- slab model of the monoclinic Hf<sub>0.5</sub>Zr<sub>0.5</sub>O<sub>2</sub> (111) surface (P21/c, free-standing, 2 cation layers), Hf and Zr in alternate planes, with 4 H2O taken up on each face per 49 Å² cell: LDA on r2SCAN+rVV10 geometries (remark: the same calculation in r2SCAN+rVV10 missed its lab check) surface energy per unit area (mean of both faces, relative to the crystal and free H2O at 0 K) -0.53 J/m2, binding energy per adsorbed H<sub>2</sub>O relative to the pristine film (negative for favorable binding) -1.591 eV
- slab model of the monoclinic HfO<sub>2</sub> (101) surface (P21/c, free-standing, 12 cation layers), bare: LDA on r2SCAN+rVV10 geometries (remark: not checked against measurements) surface energy per unit area (mean of both faces) 2.01 J/m2, total energy relative to the bulk m-phase (P21/c) 427.1 meV per cation, unsigned vacuum potential jump ΔV<sub>vac</sub> between opposite faces 0.01 eV
- slab model of the antipolar orthorhombic Pbca ZrO<sub>2</sub> (211) surface (free-standing, 5 cation layers), indexed on a 10.1 × 5.3 × 5.1 Å cell, with 4 H2O taken up on each face per 91 Å² cell: r2SCAN+rVV10 (remark: this method missed its lab check) surface energy per unit area (mean of both faces, relative to the crystal and free H2O at 0 K) 0.43 J/m2, binding energy per adsorbed H<sub>2</sub>O relative to the pristine film (negative for favorable binding) -1.500 eV
- free-standing (01-11) film of 6 cation layers cut from hexagonal (P-3m1) La2O3, indexed on a 3.9 × 3.9 × 6.1 Å cell, bare: r2SCAN+rVV10 (remark: not checked against measurements) surface energy per unit area (mean of both faces) 0.93 J/m2, energy relative to the bulk hexagonal (P-3m1) phase 265.3 meV per cation, unsigned vacuum potential jump ΔV<sub>vac</sub> between opposite faces 0.00 eV
- a free-standing (100) film of 6 cation layers cut from rutile (P42/mnm) TiO2, in-plane lattice relaxed, with areas as cut, bare: PBEsol on r2SCAN+rVV10 geometries (remark: not checked against measurements) surface energy per unit area (mean of both faces) 0.78 J/m2, unsigned vacuum potential jump ΔV<sub>vac</sub> between opposite faces 0.01 eV
- unsupported w-GaN(11-20) film (P6_3mc, 16 cation layers), bare: LDA on r2SCAN+rVV10 geometries (remark: not checked against measurements) surface energy per unit area (mean of both faces) 2.04 J/m2, ΔE vs. bulk WZ (P63mc) 227.4 meV per cation, unsigned vacuum potential jump ΔV<sub>vac</sub> between opposite faces 0.00 eV
- niobium disilicide (NbSi<sub>2</sub>) (P6<sub>4</sub>22, #181), (10-11) facet, outer planes as cut: NbSi/Nb/NbSi/Si at depths of 0.0/0.6/1.2/1.7 Å: rev-vdW-DF2 (remark: not checked against measurements) surface energy per unit area (at mid-range chemical potentials) 2.79 J/m2, surface energy per unit area (Si-poor limit) 2.64 J/m2, surface energy per unit area (Si-rich limit) 2.95 J/m2
- freestanding (10-10)-oriented α-Al<sub>2</sub>O<sub>3</sub> (corundum structure, R-3c) film 12 cation layers thick, indexed on a 4.8 × 4.8 × 13.0 Å cell, with 6 H2O taken up on each face per 62 Å² cell: r2SCAN+rVV10 (remark: this method missed its lab check) surface energy per unit area (mean of both faces, relative to the crystal and free H2O at 0 K) -0.33 J/m2, binding energy per adsorbed H<sub>2</sub>O relative to the pristine film (negative for favorable binding) -1.911 eV
- freestanding (11-20)-oriented α-Ga<sub>2</sub>O<sub>3</sub> (corundum structure, R-3c) film 7 cation layers thick, indexed on a 5.0 × 5.0 × 13.4 Å cell, bare: r2SCAN on r2SCAN+rVV10 geometries (remark: not checked against measurements) surface energy per unit area (mean of both faces) 1.63 J/m2, energy relative to the bulk β (C2/m) phase 309.6 meV per cation, energy of the crystal that it was cut from relative to the bulk β (C2/m) phase 28.6 meV per cation, unsigned vacuum potential jump ΔV<sub>vac</sub> between opposite faces 0.00 eV
- dinickel silicide (Ni<sub>2</sub>Si) (Pnma, #62), (011) facet, outer planes as cut: Ni2/Ni2/Ni2/Ni2 at depths of 0.0/0.9/1.2/2.0 Å, axes: 5.0 × 3.7 × 7.0 Å: rev-vdW-DF2 (remark: not checked against measurements) surface energy per unit area (at mid-range chemical potentials) 3.25 J/m2, surface energy per unit area (Si-poor limit) 2.91 J/m2, surface energy per unit area (Si-rich limit) 3.59 J/m2
- (100) slab in vacuum with 6 cation layers cleaved from bulk α-PbO<sub>2</sub>-type GeO<sub>2</sub> (space group Pbcn), indexed on a 4.3 × 5.3 × 4.8 Å cell, bare: LDA on r2SCAN+rVV10 geometries (remark: not checked against measurements) surface energy per unit area (mean of both faces) 1.92 J/m2, E − E<sub>bulk</sub>(rutile, P42/mnm) 598.0 meV per cation, energy of the bulk counterpart above bulk rutile (P42/mnm) 91.3 meV per cation, unsigned vacuum potential jump ΔV<sub>vac</sub> between opposite faces 0.01 eV
- Rh (Fm-3m), (11 -1 1) surface, unreconstructed, vicinal to (100): RPBE on rescaled PBEsol geometries (remark: not checked against measurements) surface energy per unit area 2.20 J/m2
- cobalt monosilicide (CoSi) (P2<sub>1</sub>3, #198), (210) facet, outer planes as cut: CoSi/Co/Si/CoSi at depths of 0.0/0.2/0.3/0.4 Å: r2SCAN+rVV10//rev-vdW-DF2 (remark: not checked against measurements) surface energy per unit area 2.41 J/m2